DFT results

With HSE06, we obtain for PdSiTe (F$\bar{4}$3m, no. 216) an E$_f$ of -0.1 eV atom⁻¹.
Calculations on Au$_3$As (Pm$\bar{3}$m, no. 221) with HSE06 yield an E$_f$ of 0.3 eV atom⁻¹.
With LDA, we obtain for Pt$_2$CoNi (C2/m, no. 12) (remark: doubtful: it includes the strain energy of another functional's geometry) an E$_f$ of 0.0 eV atom⁻¹.
Calculations on Mg$_2$Al (P6$_3$/mmc, no. 194) with PBEsol yield an E$_f$ of 0.0 eV atom⁻¹.